O at the Σ3 (112)[1-10] symmetric tilt grain boundary in fcc Al, one solute atom per 0.78 nm²
functional: r2SCAN meta-GGA
remark: this method missed its lab check
segregation energy from interstitial solution in bulk aluminum to the energetically most favourable site (negative if bound): -0.24 eV